Computed values

crystal  symmetry  case  method  E_bind for Al_Zr^{×} + Hf_Zr^{×} → (Al_Zr–Hf_Zr)^{×} (isolated defects minus complex) [eV]  E_bind for Al_Zr′ + Hf_Zr^{×} → (Al_Zr–Hf_Zr)′ (isolated defects minus complex) [eV]
monoclinic ZrO2  P21/c  Al on Zr's site next to Hf on Zr's site  HSE  0.01  0.01